Simulation summary

When HfMnSb (P4/nmm) (on the lattice of TiMnSb) is calculated with DFT-PBEsol, the calculated band gap is 0.00 eV.